First-principles data

With r2SCAN, we obtain for the grain boundary Σ3 (110)/(114)[1$\bar{1}$0] (asymmetric tilt) in rock-salt HfN (remark: not checked against measurements; may include another fault beside the boundary; a lower structure may exist) a V$_{exc}$ per unit area of 0.51 Å.